Relaxed structures from a DFT study of these cases:
- the reaction HfI* + F* + HI(g) → HfI2* + HF(g) at a top Hf atom (originally bonded to 6 F) on amorphous HfOF2
- the reaction HfI2* + 2 F* → Hf vacancy + HfF2I2(g) at a top Hf atom (originally bonded to 6 F) on amorphous HfOF2
- the reaction Hf* + 4 F* → Hf vacancy + HfF4(g) at a top Hf atom (originally bonded to 6 F) on amorphous HfOF2
- the reaction Hf* + 4 F* + 2 HI(g) → Hf vacancy + HfF2I2(g) + 2 HF(g) at a top Hf atom (originally bonded to 6 F) on amorphous HfOF2
- the reaction HfI* + F* + SiI4(g) → HfI2* + SiFI3(g) at a top Hf atom (originally bonded to 6 F) on amorphous HfOF2
- the reaction Hf* + 4 F* + 2 SiI4(g) → Hf vacancy + HfF2I2(g) + 2 SiFI3(g) at a top Hf atom (originally bonded to 6 F) on amorphous HfOF2
- a top Hf atom (originally bonded to 6 F) carrying 1 I (the surface has 1 F fewer) on amorphous HfOF2
- a top Hf atom (originally bonded to 6 F) carrying 2 I (the surface has 2 F fewer) on amorphous HfOF2

They can include metastable forms and reference structures, such as a clean host or a free molecule. Learned potentials proposed many of the starting structures, and made any amorphous part.

A slab (F50Hf26I2O26), relaxed in r2SCAN+rVV10 with the first 36 atoms held:
104
Lattice="11.8 0 0 0 11.8 0 0 0 32.5" pbc="T T F"
F 8.302 3.018 6
F 3.425 2.494 6.614
F 1.346 1.052 7.099
F 0.21 4.776 7.08
F 6.943 0.965 7.198
F 10.165 1.207 7.404
F 5.303 10.45 7.397
O 11.278 10.572 7.471
O 2.032 9.123 7.688
Hf 8.49 2.426 7.787
F 11.496 7.227 7.981
Hf 2.991 1.745 8.289
F 5.58 5.36 8.307
F 3.144 11.524 8.331
F 10.253 3.521 8.374
Hf 11.736 0.439 8.486
Hf 0.27 9.194 8.462
Hf 3.799 9.376 8.499
O 4.122 7.472 8.623
O 7.626 3.801 8.783
Hf 11.379 5.32 8.775
F 4.939 1.356 8.904
F 7.758 10.149 8.856
Hf 6.371 11.631 8.862
F 3.465 3.66 9.016
F 1.748 5.72 8.99
F 9.46 5.774 9.131
O 8.056 1.02 9.328
O 1.35 1.747 9.431
Hf 3.831 5.732 9.371
F 10.28 8.85 9.618
Hf 7.201 5.455 9.745
O 7.505 7.398 9.68
O 0.691 10.729 9.743
O 5.174 10.18 9.813
O 10.751 1.074 10.111
F 0.123 4.136 10.293
F 2.728 9.27 10.292
Hf 8.416 8.899 10.481
F 11.486 6.668 10.58
O 5.384 5.479 10.726
F 6.286 0.165 10.899
F 9.151 10.896 10.975
Hf 8.935 1.132 11.119
F 3.427 11.644 11.109
Hf 0.352 2.274 11.216
F 3.11 6.317 11.178
F 9.812 2.919 11.337
F 7.244 2.485 11.494
F 8.004 5.116 11.565
Hf 1.565 10.552 11.619
O 2.175 2.971 11.74
F 4.763 8.186 11.664
O 7.016 9.548 11.767
Hf 5.06 10.375 11.861
O 0.434 9.033 12.143
F 4.751 2.506 12.165
O 9.194 8.158 12.187
O 0.837 0.523 12.26
Hf 4.854 6.28 12.55
Hf 11.139 7.367 12.479
F 7.834 0.636 12.837
F 10.247 0.754 12.809
O 3.159 10.066 12.905
F 5.341 0.264 13.15
O 11.672 2.966 13.087
O 10.069 5.613 13.113
O 6.703 6.816 13.129
F 6.163 4.325 13.164
Hf 6.428 2.072 13.33
O 0.735 6.12 13.331
Hf 3.121 3.062 13.358
O 3.579 4.99 13.445
Hf 7.452 8.66 13.556
Hf 8.086 5.325 13.811
O 5.589 9.508 13.776
F 8.109 3.128 13.865
O 3.972 7.314 14.117
Hf 11.772 1.11 14.162
F 8.547 10.323 14.163
Hf 11.382 4.583 14.285
F 2.045 1.606 14.357
F 10.948 8.199 14.437
F 4.842 2.454 14.582
F 8.579 7.226 14.623
Hf 3.725 9.263 14.588
F 1.735 4.083 14.657
Hf 2.312 6.259 14.726
O 0.542 11.115 14.813
F 7.135 0.889 15.148
O 1.858 8.318 15.082
F 9.964 0.714 15.242
F 9.613 4.594 15.267
F 7.088 5.182 15.428
F 11.549 2.672 15.495
Hf 0.255 9.418 15.646
F 0.379 5.797 15.77
Hf 8.47 11.387 15.988
F 3.5 10.442 16.081
F 10.076 10.108 16.202
F 3.029 5.793 16.419
I 6.843 9.143 16.686
F 0.575 9.424 17.501
I 8.548 0.631 18.451

A slab (F50Hf26I2O26), relaxed in r2SCAN+rVV10 with the first 36 atoms held:
104
Lattice="11.8 0 0 0 11.8 0 0 0 32.5" pbc="T T F"
F 8.302 3.018 6
F 3.425 2.494 6.614
F 1.346 1.052 7.099
F 0.21 4.776 7.08
F 6.943 0.965 7.198
F 10.165 1.207 7.404
F 5.303 10.45 7.397
O 11.278 10.572 7.471
O 2.032 9.123 7.688
Hf 8.49 2.426 7.787
F 11.496 7.227 7.981
Hf 2.991 1.745 8.289
F 5.58 5.36 8.307
F 3.144 11.524 8.331
F 10.253 3.521 8.374
Hf 11.736 0.439 8.486
Hf 0.27 9.194 8.462
Hf 3.799 9.376 8.499
O 4.122 7.472 8.623
O 7.626 3.801 8.783
Hf 11.379 5.32 8.775
F 4.939 1.356 8.904
F 7.758 10.149 8.856
Hf 6.371 11.631 8.862
F 3.465 3.66 9.016
F 1.748 5.72 8.99
F 9.46 5.774 9.131
O 8.056 1.02 9.328
O 1.35 1.747 9.431
Hf 3.831 5.732 9.371
F 10.28 8.85 9.618
Hf 7.201 5.455 9.745
O 7.505 7.398 9.68
O 0.691 10.729 9.743
O 5.174 10.18 9.813
O 10.751 1.074 10.111
F 0.113 4.132 10.291
F 2.742 9.278 10.294
Hf 8.432 8.901 10.449
F 11.464 6.677 10.63
O 5.388 5.465 10.713
F 6.288 0.164 10.895
F 9.156 10.904 10.971
Hf 8.912 1.135 11.119
F 3.428 11.633 11.145
Hf 0.326 2.266 11.224
F 3.122 6.313 11.182
F 9.786 2.919 11.317
F 7.215 2.49 11.439
F 8.013 5.112 11.564
F 4.799 8.159 11.64
Hf 1.582 10.565 11.622
O 2.147 2.943 11.717
O 7.035 9.571 11.719
Hf 5.064 10.345 11.867
F 4.693 2.512 12.119
O 0.481 9.035 12.132
O 9.218 8.216 12.201
O 0.784 0.501 12.281
Hf 4.869 6.245 12.545
Hf 11.186 7.401 12.55
F 10.172 0.759 12.828
F 7.79 0.663 12.853
O 3.203 10.01 12.936
F 5.317 0.259 13.134
O 11.624 2.988 13.08
F 6.108 4.362 13.138
O 6.734 6.819 13.087
O 10.047 5.691 13.176
Hf 6.367 2.119 13.266
O 0.737 6.079 13.335
Hf 3.052 3.023 13.357
O 3.558 4.95 13.413
Hf 7.5 8.659 13.466
F 8.081 3.19 13.767
Hf 8.079 5.347 13.817
O 5.637 9.443 13.765
O 4.027 7.288 14.105
Hf 11.655 1.099 14.186
Hf 11.355 4.583 14.298
F 1.95 1.559 14.356
F 4.755 2.469 14.53
F 11.128 8.283 14.497
F 8.228 10.284 14.515
Hf 3.784 9.215 14.633
F 1.714 4.023 14.665
Hf 2.352 6.174 14.715
F 8.512 7.311 14.691
O 0.18 11.128 14.883
O 1.949 8.162 15.028
F 6.936 1.2 15.102
F 9.696 0.767 15.304
F 9.574 4.586 15.272
F 7.046 5.201 15.411
F 11.456 2.664 15.503
F 2.523 10.434 15.717
F 0.413 5.738 15.782
Hf 0.576 9.434 15.752
Hf 8.119 11.668 16.124
F 3.096 5.696 16.394
I 5.627 10.243 16.896
I 9.749 9.714 17.379
F 1.012 9.231 17.588
F 8.01 0.855 17.705

A slab (F50Hf26I2O26), relaxed in r2SCAN+rVV10 with the first 36 atoms held:
104
Lattice="11.8 0 0 0 11.8 0 0 0 32.5" pbc="T T F"
F 8.302 3.018 6
F 3.425 2.494 6.614
F 1.346 1.052 7.099
F 0.21 4.776 7.08
F 6.943 0.965 7.198
F 10.165 1.207 7.404
F 5.303 10.45 7.397
O 11.278 10.572 7.471
O 2.032 9.123 7.688
Hf 8.49 2.426 7.787
F 11.496 7.227 7.981
Hf 2.991 1.745 8.289
F 5.58 5.36 8.307
F 3.144 11.524 8.331
F 10.253 3.521 8.374
Hf 11.736 0.439 8.486
Hf 0.27 9.194 8.462
Hf 3.799 9.376 8.499
O 4.122 7.472 8.623
O 7.626 3.801 8.783
Hf 11.379 5.32 8.775
F 4.939 1.356 8.904
F 7.758 10.149 8.856
Hf 6.371 11.631 8.862
F 3.465 3.66 9.016
F 1.748 5.72 8.99
F 9.46 5.774 9.131
O 8.056 1.02 9.328
O 1.35 1.747 9.431
Hf 3.831 5.732 9.371
F 10.28 8.85 9.618
Hf 7.201 5.455 9.745
O 7.505 7.398 9.68
O 0.691 10.729 9.743
O 5.174 10.18 9.813
O 10.751 1.074 10.111
F 0.075 4.14 10.308
F 2.737 9.269 10.29
F 11.515 6.668 10.55
Hf 8.423 8.891 10.489
O 5.393 5.485 10.717
F 6.33 0.155 10.902
F 9.159 10.905 11.004
Hf 8.917 1.123 11.132
F 3.433 11.647 11.1
Hf 0.329 2.271 11.206
F 3.143 6.366 11.17
F 7.219 2.511 11.388
F 9.817 2.893 11.377
O 2.151 2.994 11.628
F 8.011 5.135 11.566
Hf 1.586 10.549 11.617
F 4.799 8.209 11.697
O 7.048 9.574 11.791
Hf 5.089 10.389 11.868
F 4.686 2.599 12.048
O 0.482 9.008 12.113
O 0.799 0.506 12.247
O 9.231 8.144 12.176
Hf 4.899 6.283 12.549
Hf 11.184 7.347 12.459
F 7.777 0.751 12.902
F 10.187 0.766 12.915
O 3.204 10.07 12.904
F 5.298 0.349 13.089
O 11.721 2.936 13.104
F 6.098 4.425 13.115
O 10.094 5.611 13.103
O 6.751 6.883 13.127
Hf 6.343 2.205 13.209
Hf 3.021 3.092 13.284
O 0.765 6.067 13.307
O 3.534 5.007 13.377
Hf 7.53 8.723 13.594
F 8.082 3.239 13.696
Hf 8.114 5.386 13.788
O 5.655 9.538 13.831
F 8.839 10.318 14.056
Hf 11.773 1.043 14.17
O 4.063 7.271 14.157
F 2.033 1.581 14.318
Hf 11.387 4.565 14.278
F 4.707 2.585 14.447
F 11.073 8.124 14.393
Hf 3.792 9.218 14.566
F 1.736 4.051 14.684
Hf 2.351 6.216 14.706
F 8.611 7.259 14.663
O 0.638 11.035 14.741
O 1.945 8.254 15.048
F 9.616 4.589 15.251
F 7.089 5.167 15.384
F 10.141 0.366 15.482
F 11.48 2.598 15.483
Hf 0.39 9.359 15.622
F 7.435 9.368 15.745
F 0.399 5.784 15.752
I 6.821 1.215 16.04
Hf 8.674 10.912 16.098
F 10.209 9.582 16.23
F 3.75 10.251 16.171
F 3.051 5.719 16.396
F 0.835 9.531 17.446
I 8.681 10.96 18.79

A slab (F50Hf26I2O26), relaxed in r2SCAN+rVV10 with the first 36 atoms held:
104
Lattice="11.8 0 0 0 11.8 0 0 0 32.5" pbc="T T F"
F 8.302 3.018 6
F 3.425 2.494 6.614
F 1.346 1.052 7.099
F 0.21 4.776 7.08
F 6.943 0.965 7.198
F 10.165 1.207 7.404
F 5.303 10.45 7.397
O 11.278 10.572 7.471
O 2.032 9.123 7.688
Hf 8.49 2.426 7.787
F 11.496 7.227 7.981
Hf 2.991 1.745 8.289
F 5.58 5.36 8.307
F 3.144 11.524 8.331
F 10.253 3.521 8.374
Hf 11.736 0.439 8.486
Hf 0.27 9.194 8.462
Hf 3.799 9.376 8.499
O 4.122 7.472 8.623
O 7.626 3.801 8.783
Hf 11.379 5.32 8.775
F 4.939 1.356 8.904
F 7.758 10.149 8.856
Hf 6.371 11.631 8.862
F 3.465 3.66 9.016
F 1.748 5.72 8.99
F 9.46 5.774 9.131
O 8.056 1.02 9.328
O 1.35 1.747 9.431
Hf 3.831 5.732 9.371
F 10.28 8.85 9.618
Hf 7.201 5.455 9.745
O 7.505 7.398 9.68
O 0.691 10.729 9.743
O 5.174 10.18 9.813
O 10.751 1.074 10.111
F 0.077 4.14 10.306
F 2.738 9.273 10.29
Hf 8.425 8.893 10.475
F 11.501 6.671 10.567
O 5.391 5.481 10.718
F 6.333 0.152 10.905
F 9.155 10.904 11.008
Hf 8.914 1.123 11.137
F 3.433 11.649 11.114
Hf 0.33 2.27 11.207
F 3.135 6.36 11.169
F 7.215 2.501 11.4
F 9.811 2.893 11.374
O 2.151 2.993 11.634
F 8.013 5.126 11.563
Hf 1.584 10.549 11.621
F 4.8 8.201 11.69
O 7.044 9.564 11.769
Hf 5.082 10.394 11.867
F 4.689 2.592 12.058
O 0.475 9.012 12.111
O 0.801 0.507 12.247
O 9.224 8.167 12.182
Hf 4.881 6.279 12.548
Hf 11.182 7.358 12.48
F 7.779 0.742 12.918
F 10.188 0.749 12.902
O 3.202 10.048 12.906
F 5.301 0.353 13.101
O 11.713 2.94 13.1
F 6.102 4.4 13.126
O 10.101 5.606 13.097
O 6.74 6.85 13.121
Hf 6.345 2.197 13.225
Hf 3.023 3.088 13.291
O 0.765 6.087 13.319
O 3.532 5.006 13.384
Hf 7.505 8.681 13.55
F 8.099 3.226 13.695
Hf 8.122 5.364 13.783
O 5.656 9.567 13.794
Hf 11.767 1.051 14.172
O 4.063 7.28 14.154
F 2.027 1.586 14.321
Hf 11.393 4.568 14.281
F 8.624 10.251 14.325
F 11.068 8.176 14.415
F 4.704 2.568 14.458
F 8.645 7.243 14.608
Hf 3.808 9.237 14.581
F 1.735 4.057 14.683
Hf 2.354 6.229 14.716
O 0.621 11.05 14.748
O 1.953 8.261 15.05
F 9.619 4.587 15.249
F 7.101 5.177 15.386
F 10.128 0.413 15.456
F 11.489 2.616 15.483
Hf 0.414 9.381 15.653
F 0.4 5.788 15.758
I 6.855 1.32 16.117
F 3.523 10.393 16.08
F 10.253 9.684 16.343
Hf 8.713 11.025 16.314
F 3.058 5.731 16.404
I 6.867 8.91 16.766
F 0.89 9.518 17.472
F 9.054 11.397 18.112

A slab (F50Hf26I2O26), relaxed in r2SCAN+rVV10 with the first 36 atoms held:
104
Lattice="11.8 0 0 0 11.8 0 0 0 32.5" pbc="T T F"
F 8.302 3.018 6
F 3.425 2.494 6.614
F 1.346 1.052 7.099
F 0.21 4.776 7.08
F 6.943 0.965 7.198
F 10.165 1.207 7.404
F 5.303 10.45 7.397
O 11.278 10.572 7.471
O 2.032 9.123 7.688
Hf 8.49 2.426 7.787
F 11.496 7.227 7.981
Hf 2.991 1.745 8.289
F 5.58 5.36 8.307
F 3.144 11.524 8.331
F 10.253 3.521 8.374
Hf 11.736 0.439 8.486
Hf 0.27 9.194 8.462
Hf 3.799 9.376 8.499
O 4.122 7.472 8.623
O 7.626 3.801 8.783
Hf 11.379 5.32 8.775
F 4.939 1.356 8.904
F 7.758 10.149 8.856
Hf 6.371 11.631 8.862
F 3.465 3.66 9.016
F 1.748 5.72 8.99
F 9.46 5.774 9.131
O 8.056 1.02 9.328
O 1.35 1.747 9.431
Hf 3.831 5.732 9.371
F 10.28 8.85 9.618
Hf 7.201 5.455 9.745
O 7.505 7.398 9.68
O 0.691 10.729 9.743
O 5.174 10.18 9.813
O 10.751 1.074 10.111
F 0.121 4.155 10.282
F 2.782 9.307 10.317
Hf 8.437 8.895 10.438
F 11.406 6.566 10.587
O 5.387 5.457 10.722
F 6.288 0.151 10.908
F 9.16 10.884 10.971
Hf 8.949 1.115 11.117
Hf 0.349 2.304 11.182
F 3.123 6.293 11.197
F 3.426 11.585 11.225
F 9.821 2.904 11.375
F 7.244 2.461 11.458
F 8.01 5.097 11.562
O 2.16 3.097 11.691
F 4.815 8.136 11.656
O 7.039 9.545 11.728
Hf 1.519 10.498 11.722
O 0.511 8.79 11.845
Hf 5.046 10.31 11.857
O 0.915 0.631 12.119
F 4.705 2.448 12.108
O 9.208 8.147 12.174
Hf 4.854 6.218 12.55
Hf 11.185 7.308 12.482
F 10.263 0.667 12.783
F 7.844 0.629 12.877
O 3.218 9.938 12.972
O 11.693 2.871 13.114
F 6.125 4.299 13.125
O 6.716 6.761 13.117
F 5.36 0.202 13.169
O 10.062 5.555 13.163
Hf 6.383 2.062 13.263
Hf 3.074 3.032 13.314
O 0.733 6.035 13.366
Hf 7.509 8.582 13.439
O 3.58 4.951 13.478
O 0.538 10.695 13.704
F 8.082 3.123 13.81
Hf 8.095 5.278 13.814
O 5.664 9.405 13.799
Hf 0.029 0.982 14.077
O 3.965 7.29 14.102
F 2.073 1.483 14.297
Hf 11.361 4.48 14.325
F 11.161 8.358 14.334
F 4.804 2.442 14.524
F 8.315 10.116 14.572
F 1.735 3.979 14.679
Hf 2.306 6.18 14.747
F 8.561 7.235 14.655
Hf 3.835 9.189 14.657
F 9.793 0.525 15.183
F 7.012 1.105 15.159
O 1.916 8.204 15.165
F 9.582 4.521 15.297
Hf 0.599 9.71 15.337
F 11.45 2.554 15.449
F 7.064 5.155 15.416
F 2.558 10.47 15.734
F 0.391 5.663 15.802
F 0.371 11.753 15.903
Hf 8.21 11.574 16.068
F 3.054 5.721 16.434
I 5.803 10.089 16.965
I 10.176 9.577 17.27
F 8.283 0.618 17.732

A slab (F50Hf26I2O26), relaxed in r2SCAN+rVV10 with the first 36 atoms held:
104
Lattice="11.8 0 0 0 11.8 0 0 0 32.5" pbc="T T F"
F 8.302 3.018 6
F 3.425 2.494 6.614
F 1.346 1.052 7.099
F 0.21 4.776 7.08
F 6.943 0.965 7.198
F 10.165 1.207 7.404
F 5.303 10.45 7.397
O 11.278 10.572 7.471
O 2.032 9.123 7.688
Hf 8.49 2.426 7.787
F 11.496 7.227 7.981
Hf 2.991 1.745 8.289
F 5.58 5.36 8.307
F 3.144 11.524 8.331
F 10.253 3.521 8.374
Hf 11.736 0.439 8.486
Hf 0.27 9.194 8.462
Hf 3.799 9.376 8.499
O 4.122 7.472 8.623
O 7.626 3.801 8.783
Hf 11.379 5.32 8.775
F 4.939 1.356 8.904
F 7.758 10.149 8.856
Hf 6.371 11.631 8.862
F 3.465 3.66 9.016
F 1.748 5.72 8.99
F 9.46 5.774 9.131
O 8.056 1.02 9.328
O 1.35 1.747 9.431
Hf 3.831 5.732 9.371
F 10.28 8.85 9.618
Hf 7.201 5.455 9.745
O 7.505 7.398 9.68
O 0.691 10.729 9.743
O 5.174 10.18 9.813
O 10.751 1.074 10.111
F 0.132 4.191 10.299
F 2.782 9.302 10.304
F 11.439 6.591 10.528
Hf 8.422 8.899 10.477
O 5.403 5.479 10.758
F 6.353 0.115 10.903
F 9.164 10.88 11.011
Hf 8.948 1.115 11.127
Hf 0.371 2.328 11.142
F 3.125 6.362 11.172
F 3.454 11.623 11.185
F 9.859 2.893 11.364
F 7.271 2.468 11.458
F 8.036 5.02 11.532
O 2.222 3.077 11.626
F 4.831 8.215 11.664
Hf 1.558 10.502 11.73
O 0.555 8.762 11.826
O 7.054 9.483 11.833
Hf 5.073 10.354 11.886
O 0.918 0.635 12.049
F 4.823 2.631 12.109
O 9.223 8.071 12.174
Hf 11.238 7.307 12.423
Hf 4.824 6.36 12.554
F 7.837 0.625 12.872
O 10.156 5.382 12.943
O 3.255 9.997 12.937
F 10.221 0.71 12.96
F 5.379 0.278 13.108
O 11.798 2.881 13.068
O 6.743 6.672 13.157
Hf 6.446 2.081 13.317
Hf 3.122 3.067 13.263
O 3.636 4.995 13.441
O 0.734 6.024 13.357
F 6.316 4.219 13.541
F 8.344 3.101 13.621
Hf 8.3 5.2 13.577
Hf 7.584 8.495 13.554
O 0.607 10.702 13.66
O 5.685 9.479 13.931
Hf 0.143 0.933 13.986
O 3.897 7.384 14.053
F 11.032 8.345 14.246
F 2.137 1.485 14.257
Hf 11.407 4.422 14.292
F 4.731 2.38 14.48
F 8.769 6.95 14.525
F 1.772 3.983 14.641
F 8.132 10.216 14.623
Hf 2.317 6.204 14.729
Hf 3.625 9.282 14.751
O 1.825 8.187 15.123
F 9.511 4.577 15.201
F 11.37 2.524 15.364
Hf 0.412 9.631 15.363
F 4.64 11.124 15.512
F 7.105 8.308 15.618
F 11.569 11.679 15.727
F 0.386 5.604 15.779
Hf 6.409 10.227 15.902
F 2.235 10.468 15.865
I 7.287 1.263 16.016
F 3.095 5.701 16.384
F 4.805 8.911 16.406
F 11.097 9.278 16.86
I 7.156 10.118 18.506
